Relaxed structures from a DFT study of interstitial F at the As core of the Lomer edge dislocation in GaAs (F-43m)

They can include metastable forms and reference structures, such as a clean host or a free molecule. Learned potentials proposed many of the starting structures, and made any amorphous part.

The defect in the dipole's cell (As280FGa280, net moment 0.5 μB), relaxed in r2SCAN:
561
Lattice="19.9079 -20.1493 -2.0116 19.9108 20.1493 1.9971 0 0 16.0337" pbc="T T T"
Ga 19.954 -18.001 -0.009
As 22.048 -16.563 -0.011
As 18.08 -16.505 -0.01
Ga 24.438 -12.285 -0.013
Ga 20.448 -12.248 -0.01
Ga 16.55 -12.143 -0.008
Ga 12.633 -11.98 -0.006
As 26.513 -10.888 -0.015
As 18.535 -10.754 -0.009
As 22.459 -10.812 -0.011
As 10.617 -10.673 -0.005
As 14.64 -10.678 -0.008
Ga 8.626 -6.675 -0.002
Ga 12.601 -6.675 -0.007
Ga 16.506 -6.564 -0.008
Ga 20.378 -6.476 -0.009
Ga 24.39 -6.469 -0.011
Ga 28.516 -6.341 -0.004
Ga 32.537 -6.342 -0.005
As 10.615 -5.365 -0.004
As 6.721 -5.225 -0.002
As 14.508 -5.225 -0.006
As 18.362 -5.037 -0.008
As 22.324 -5.027 -0.008
As 26.363 -4.98 -0.01
As 34.689 -4.98 -0.012
Ga 9.394 -1.241 -0.005
Ga 11.828 -1.243 -0.003
Ga 5.549 -0.823 -0.002
Ga 15.676 -0.823 -0.006
Ga 1.54 -0.741 -0.002
Ga 19.692 -0.741 -0.007
Ga 23.728 -0.699 -0.008
Ga 37.325 -0.698 -0.014
Ga 27.796 -0.621 -0.018
Ga 33.258 -0.62 -0.02
As 30.526 -4.779 0.094
As 19.56 -19.4 1.995
Ga 18.298 -15.092 1.995
Ga 22.264 -15.14 1.994
As 20.334 -13.67 1.994
As 24.351 -13.738 1.993
As 16.477 -13.519 1.996
Ga 18.539 -9.361 1.995
Ga 22.464 -9.366 1.994
Ga 26.507 -9.398 1.987
Ga 10.616 -9.332 1.999
Ga 14.633 -9.333 1.996
As 8.606 -8.016 2.002
As 12.627 -8.017 1.997
As 16.583 -7.933 1.996
As 20.477 -7.9 1.995
As 24.47 -7.93 1.994
As 28.508 -7.886 1.979
Ga 10.609 -4.033 2
Ga 6.838 -3.864 2.003
Ga 14.387 -3.864 1.997
Ga 18.161 -3.626 1.996
Ga 22.128 -3.595 1.996
Ga 26.206 -3.522 1.989
Ga 34.848 -3.522 1.986
As 8.787 -2.517 1.998
As 12.438 -2.518 2.003
As 5.117 -2.214 2.002
As 16.111 -2.214 1.999
As 20.045 -2.146 1.997
As 24.047 -2.115 1.997
As 37.004 -2.115 1.992
As 28.164 -2.009 1.981
As 32.888 -2.008 1.979
Ga 8.185 1.909 2
Ga 13.04 1.907 2.001
Ga 4.057 2.099 2.002
Ga 17.172 2.097 1.998
Ga 21.187 2.147 1.997
Ga 25.121 2.209 2.002
Ga 35.933 2.211 1.995
Ga 28.794 2.674 2
Ga 32.259 2.674 1.999
As 10.615 3.105 2
As 6.244 3.466 1.999
As 14.986 3.462 2.001
As 19.092 3.583 1.999
As 23.063 3.643 1.997
As 26.771 3.931 1.994
As 34.282 3.931 1.99
As 30.526 4.275 1.992
Ga 8.604 7.72 1.999
Ga 12.63 7.719 1.999
Ga 16.703 7.862 1.998
Ga 20.695 7.899 1.999
Ga 24.593 8.006 1.996
Ga 28.511 8.169 1.994
As 10.617 9.243 1.998
As 14.629 9.26 1.996
As 18.683 9.333 2
As 22.607 9.393 1.997
As 26.504 9.471 1.996
Ga 24.635 13.584 1.997
Ga 16.754 13.679 1.998
Ga 20.764 13.672 1.998
As 18.818 15.121 1.998
As 22.78 15.11 1.997
Ga 30.527 -3.182 2.262
Ga 19.954 -18.001 3.999
As 22.048 -16.563 3.998
As 18.08 -16.505 4
Ga 24.44 -12.283 3.998
Ga 20.448 -12.248 3.999
Ga 16.55 -12.143 4
Ga 12.633 -11.98 4.002
As 26.515 -10.884 3.998
As 18.536 -10.754 4
As 22.459 -10.812 3.998
As 10.617 -10.673 4.004
As 14.64 -10.678 4
Ga 8.626 -6.675 4.006
Ga 12.601 -6.675 4.001
Ga 16.505 -6.564 4
Ga 20.377 -6.477 3.999
Ga 24.392 -6.466 3.998
Ga 28.468 -6.422 3.998
Ga 32.585 -6.422 3.997
As 10.616 -5.365 4.004
As 6.722 -5.226 4.006
As 14.508 -5.225 4.002
As 18.361 -5.037 4
As 22.323 -5.028 4
As 26.365 -4.977 3.998
As 30.527 -4.978 3.996
As 34.687 -4.978 3.996
F 30.527 -1.99 4
Ga 9.394 -1.241 4.004
Ga 11.828 -1.243 4.006
Ga 5.551 -0.822 4.006
Ga 15.675 -0.822 4.002
Ga 1.542 -0.74 4.007
Ga 19.689 -0.741 4.001
Ga 23.729 -0.691 4
Ga 37.325 -0.691 3.994
Ga 27.817 -0.634 3.999
Ga 33.238 -0.632 3.996
As 7.748 0.526 4.003
As 13.479 0.524 4.006
As 3.678 0.696 4.006
As 17.552 0.695 4.003
As 21.581 0.748 4.001
As 25.616 0.829 4
As 35.438 0.831 3.993
As 29.283 1.332 3.997
As 31.771 1.333 3.996
Ga 10.616 4.635 4.004
Ga 6.408 4.911 4.004
Ga 14.823 4.908 4.005
Ga 18.877 5.007 4.003
Ga 22.845 5.055 4.002
Ga 26.68 5.301 3.999
Ga 34.374 5.302 3.995
Ga 30.527 5.572 3.997
As 8.584 6.213 4.004
As 12.649 6.212 4.004
As 16.789 6.408 4.005
As 20.808 6.476 4.004
As 24.666 6.63 4
As 28.518 6.836 3.998
As 32.536 6.836 3.995
Ga 10.618 10.748 4.004
Ga 14.637 10.751 3.997
Ga 18.678 10.781 4.004
Ga 22.604 10.787 4.002
Ga 26.509 10.816 4
As 16.673 12.218 4.003
As 20.665 12.247 4.002
As 24.559 12.215 4.001
As 12.636 12.262 3.989
Ga 22.978 16.523 4.001
Ga 19.016 16.554 4.003
As 21.096 18.003 4
Ga 30.529 -3.179 5.727
As 19.557 -19.4 6.004
Ga 18.297 -15.092 6.004
Ga 22.263 -15.14 6.003
As 20.333 -13.67 6.003
As 24.351 -13.738 6.002
As 16.477 -13.518 6.005
Ga 18.538 -9.361 6.004
Ga 22.465 -9.366 6.002
Ga 26.507 -9.398 6.009
Ga 10.616 -9.331 6.008
Ga 14.633 -9.333 6.004
As 8.606 -8.016 6.01
As 12.627 -8.017 6.006
As 16.583 -7.933 6.005
As 20.477 -7.9 6.004
As 24.47 -7.93 6.002
As 28.508 -7.886 6.017
Ga 10.609 -4.033 6.008
Ga 6.838 -3.864 6.011
Ga 14.386 -3.864 6.005
Ga 18.161 -3.626 6.004
Ga 22.127 -3.595 6.003
Ga 26.205 -3.521 6.008
Ga 34.849 -3.522 6.006
As 8.787 -2.517 6.007
As 12.438 -2.518 6.011
As 5.117 -2.214 6.01
As 16.11 -2.213 6.007
As 20.045 -2.146 6.005
As 24.046 -2.115 6.002
As 37.005 -2.115 5.996
As 28.164 -2.009 6.016
As 32.89 -2.008 6.013
Ga 8.185 1.909 6.008
Ga 13.04 1.908 6.01
Ga 4.057 2.099 6.011
Ga 17.172 2.098 6.007
Ga 21.187 2.147 6.005
Ga 25.121 2.209 5.999
Ga 35.933 2.211 5.992
Ga 28.794 2.674 5.994
Ga 32.259 2.674 5.994
As 10.615 3.105 6.009
As 6.244 3.466 6.008
As 14.986 3.462 6.01
As 19.092 3.583 6.008
As 23.063 3.643 6.007
As 26.771 3.931 6.003
As 34.282 3.931 6
As 30.526 4.275 6.001
Ga 8.603 7.72 6.009
Ga 12.631 7.72 6.009
Ga 16.702 7.864 6.009
Ga 20.694 7.899 6.008
Ga 24.593 8.006 6.005
Ga 28.511 8.169 6.002
As 10.617 9.241 6.009
As 14.628 9.264 6.009
As 18.683 9.334 6.009
As 22.607 9.394 6.006
As 26.504 9.471 6.004
Ga 24.636 13.584 6.005
Ga 16.752 13.683 6.008
Ga 20.765 13.671 6.006
As 18.82 15.121 6.006
As 22.78 15.11 6.005
As 30.527 -4.778 7.899
Ga 19.952 -18.002 8.008
As 22.047 -16.564 8.007
As 18.077 -16.506 8.009
Ga 24.438 -12.285 8.008
Ga 20.448 -12.248 8.007
Ga 16.55 -12.142 8.009
Ga 12.633 -11.979 8.01
As 26.513 -10.888 8.01
As 18.535 -10.754 8.008
As 22.459 -10.812 8.006
As 10.617 -10.673 8.012
As 14.64 -10.678 8.009
Ga 8.626 -6.675 8.015
Ga 12.601 -6.675 8.009
Ga 16.506 -6.564 8.009
Ga 20.378 -6.476 8.008
Ga 24.39 -6.469 8.008
Ga 28.517 -6.341 7.999
Ga 32.537 -6.341 7.998
As 10.616 -5.365 8.013
As 6.721 -5.225 8.015
As 14.508 -5.225 8.011
As 18.362 -5.037 8.009
As 22.324 -5.027 8.007
As 26.363 -4.98 8.006
As 34.689 -4.98 8.004
Ga 9.394 -1.241 8.012
Ga 11.828 -1.243 8.014
Ga 5.55 -0.823 8.015
Ga 15.676 -0.822 8.011
Ga 1.54 -0.741 8.015
Ga 19.691 -0.741 8.01
Ga 23.727 -0.699 8.008
Ga 37.326 -0.698 8.002
Ga 27.796 -0.621 8.014
Ga 33.258 -0.62 8.012
As 7.747 0.526 8.012
As 13.48 0.524 8.015
As 3.677 0.696 8.014
As 17.553 0.694 8.012
As 21.584 0.748 8.01
As 25.611 0.829 8.011
As 35.442 0.83 8.004
As 29.28 1.336 8.002
As 31.772 1.336 8.001
Ga 10.616 4.635 8.013
Ga 6.407 4.91 8.013
Ga 14.823 4.908 8.014
Ga 18.877 5.007 8.012
Ga 22.846 5.055 8.011
Ga 26.681 5.302 8.006
Ga 34.374 5.303 8.002
Ga 30.527 5.574 8.004
As 8.584 6.213 8.014
As 12.649 6.212 8.014
As 16.79 6.408 8.014
As 20.809 6.476 8.013
As 24.666 6.63 8.009
As 28.518 6.837 8.007
As 32.536 6.837 8.004
Ga 10.618 10.748 8.014
Ga 14.637 10.751 8.019
Ga 18.678 10.781 8.012
Ga 22.604 10.787 8.011
Ga 26.509 10.816 8.009
As 16.673 12.218 8.012
As 20.665 12.247 8.011
As 24.559 12.215 8.009
As 12.636 12.262 8.027
Ga 22.978 16.523 8.009
Ga 19.016 16.554 8.009
As 21.096 18.003 8.008
As 19.553 -19.402 10.012
Ga 18.297 -15.092 10.012
Ga 22.263 -15.141 10.012
As 20.333 -13.67 10.011
As 24.35 -13.738 10.012
As 16.477 -13.519 10.013
Ga 18.539 -9.361 10.012
Ga 22.465 -9.367 10.011
Ga 26.514 -9.385 10.008
Ga 30.526 -9.392 10.01
Ga 10.616 -9.331 10.016
Ga 14.633 -9.333 10.013
As 8.606 -8.016 10.019
As 12.627 -8.016 10.014
As 16.584 -7.933 10.013
As 20.477 -7.9 10.012
As 24.47 -7.929 10.011
As 28.518 -7.863 10
Ga 10.609 -4.033 10.017
Ga 6.836 -3.864 10.02
Ga 14.388 -3.864 10.014
Ga 18.165 -3.625 10.013
Ga 22.137 -3.596 10.011
Ga 26.229 -3.521 10.007
Ga 34.825 -3.521 10.005
Ga 30.528 -3.4 9.97
As 8.786 -2.517 10.015
As 12.438 -2.518 10.02
As 5.114 -2.215 10.018
As 16.113 -2.214 10.015
As 20.051 -2.146 10.013
As 24.061 -2.116 10.012
As 36.99 -2.116 10.006
As 28.225 -2.025 10.01
As 32.828 -2.024 10.007
Ga 8.185 1.909 10.017
Ga 13.04 1.907 10.018
Ga 4.056 2.099 10.019
Ga 17.173 2.097 10.016
Ga 21.189 2.146 10.014
Ga 25.125 2.208 10.015
Ga 35.929 2.209 10.008
Ga 28.795 2.674 10.006
Ga 32.259 2.675 10.004
As 10.615 3.105 10.018
As 6.243 3.466 10.017
As 14.987 3.462 10.019
As 19.094 3.583 10.017
As 23.065 3.641 10.016
As 26.772 3.931 10.011
As 34.281 3.932 10.007
As 30.526 4.275 10.009
Ga 8.604 7.72 10.019
Ga 12.63 7.719 10.019
Ga 16.703 7.862 10.02
Ga 20.694 7.899 10.016
Ga 24.593 8.006 10.013
Ga 28.511 8.17 10.011
As 10.617 9.243 10.02
As 14.629 9.26 10.021
As 18.683 9.334 10.017
As 22.607 9.393 10.015
As 26.504 9.471 10.013
Ga 24.635 13.584 10.014
Ga 16.754 13.679 10.017
Ga 20.764 13.672 10.015
As 18.818 15.121 10.013
As 22.78 15.11 10.013
Ga 19.951 -18.002 12.016
As 22.046 -16.565 12.015
As 18.077 -16.507 12.015
Ga 24.442 -12.28 12.014
Ga 20.448 -12.249 12.015
Ga 16.55 -12.142 12.017
Ga 12.633 -11.98 12.019
As 26.518 -10.878 12.014
As 18.536 -10.754 12.016
As 22.459 -10.813 12.014
As 10.617 -10.673 12.02
As 14.64 -10.678 12.017
Ga 8.626 -6.674 12.023
Ga 12.601 -6.675 12.018
Ga 16.506 -6.564 12.017
Ga 20.378 -6.476 12.016
Ga 24.39 -6.467 12.015
Ga 28.48 -6.379 12.014
Ga 32.573 -6.379 12.013
As 10.615 -5.365 12.021
As 6.721 -5.225 12.023
As 14.509 -5.225 12.019
As 18.362 -5.037 12.017
As 22.325 -5.027 12.016
As 26.363 -4.974 12.015
As 34.689 -4.974 12.013
As 30.526 -4.849 12.014
Ga 9.394 -1.241 12.02
Ga 11.828 -1.243 12.022
Ga 5.548 -0.823 12.023
Ga 15.677 -0.823 12.019
Ga 1.536 -0.742 12.024
Ga 19.695 -0.742 12.018
Ga 23.733 -0.699 12.016
Ga 37.32 -0.698 12.011
Ga 27.824 -0.632 12.015
Ga 33.23 -0.631 12.012
As 7.746 0.525 12.02
As 13.481 0.523 12.023
As 3.675 0.695 12.023
As 17.555 0.693 12.02
As 21.588 0.747 12.018
As 25.624 0.821 12.017
As 35.429 0.822 12.01
As 29.282 1.341 12.014
As 31.771 1.341 12.013
Ga 10.616 4.635 12.022
Ga 6.407 4.91 12.022
Ga 14.823 4.908 12.022
Ga 18.878 5.006 12.021
Ga 22.846 5.055 12.019
Ga 26.682 5.302 12.015
Ga 34.372 5.303 12.012
Ga 30.527 5.573 12.014
As 8.584 6.213 12.023
As 12.649 6.212 12.023
As 16.79 6.407 12.024
As 20.809 6.476 12.02
As 24.666 6.63 12.017
As 28.518 6.837 12.015
As 32.536 6.837 12.012
Ga 14.63 10.763 12.019
Ga 18.678 10.78 12.021
Ga 22.603 10.787 12.019
Ga 26.509 10.817 12.017
As 16.674 12.219 12.021
As 20.664 12.247 12.019
As 24.558 12.215 12.018
As 12.626 12.286 12.011
Ga 22.974 16.523 12.018
Ga 19.006 16.553 12.018
As 21.09 18.002 12.016
As 19.557 -19.401 14.021
Ga 18.297 -15.093 14.019
Ga 22.263 -15.141 14.018
As 20.333 -13.671 14.019
As 24.351 -13.738 14.016
As 16.477 -13.518 14.021
Ga 18.539 -9.361 14.02
Ga 22.464 -9.367 14.018
Ga 26.514 -9.386 14.021
Ga 30.526 -9.392 14.018
Ga 10.616 -9.331 14.025
Ga 14.633 -9.333 14.021
As 8.606 -8.016 14.027
As 12.627 -8.017 14.022
As 16.584 -7.933 14.021
As 20.477 -7.9 14.02
As 24.47 -7.929 14.018
As 28.518 -7.863 14.028
Ga 10.609 -4.033 14.025
Ga 6.836 -3.864 14.028
Ga 14.388 -3.864 14.022
Ga 18.165 -3.625 14.021
Ga 22.137 -3.596 14.021
Ga 26.229 -3.521 14.023
Ga 34.825 -3.521 14.021
As 8.786 -2.517 14.024
As 12.438 -2.518 14.028
As 5.114 -2.215 14.027
As 16.113 -2.214 14.024
As 20.051 -2.147 14.022
As 24.061 -2.116 14.021
As 36.99 -2.116 14.015
As 28.225 -2.025 14.021
As 32.828 -2.024 14.018
Ga 8.184 1.908 14.025
Ga 13.04 1.907 14.026
Ga 4.056 2.098 14.027
Ga 17.174 2.096 14.024
Ga 21.19 2.145 14.022
Ga 25.125 2.208 14.019
Ga 35.929 2.209 14.012
Ga 28.795 2.674 14.023
Ga 32.259 2.675 14.022
As 10.615 3.104 14.025
As 6.243 3.465 14.025
As 14.987 3.461 14.027
As 19.095 3.581 14.025
As 23.065 3.641 14.022
As 26.772 3.931 14.02
As 34.281 3.932 14.016
As 30.526 4.275 14.018
Ga 8.605 7.723 14.026
Ga 12.629 7.723 14.025
Ga 16.699 7.867 14.025
Ga 20.694 7.898 14.024
Ga 24.593 8.006 14.021
Ga 28.511 8.17 14.019
As 10.617 9.248 14.025
As 14.624 9.27 14.025
As 18.683 9.333 14.025
As 22.606 9.393 14.023
As 26.504 9.471 14.021
Ga 24.635 13.584 14.022
Ga 16.755 13.681 14.024
Ga 20.764 13.672 14.023
As 18.818 15.122 14.023
As 22.779 15.11 14.022
Ga 30.528 -3.4 14.057
As 7.747 0.526 16.029
As 13.48 0.523 16.031
As 3.677 0.696 16.031
As 17.553 0.694 16.028
As 21.584 0.747 16.027
As 25.612 0.829 16.024
As 35.442 0.83 16.017
As 29.281 1.336 16.026
As 31.772 1.336 16.025
Ga 10.616 4.635 16.029
Ga 6.408 4.91 16.029
Ga 14.823 4.907 16.029
Ga 18.877 5.006 16.027
Ga 22.846 5.055 16.026
Ga 26.681 5.302 16.024
Ga 34.374 5.303 16.021
Ga 30.527 5.574 16.023
As 8.584 6.213 16.028
As 12.649 6.212 16.028
As 16.79 6.407 16.028
As 20.809 6.476 16.028
As 24.666 6.63 16.025
As 28.518 6.837 16.023
As 32.536 6.837 16.02
Ga 14.63 10.763 16.032
Ga 18.678 10.78 16.029
Ga 22.603 10.787 16.027
Ga 26.509 10.816 16.025
As 16.674 12.218 16.028
As 20.664 12.247 16.027
As 24.559 12.215 16.026
As 12.625 12.286 16.039
Ga 22.974 16.523 16.026
Ga 19.006 16.553 16.028
As 21.09 18.002 16.025
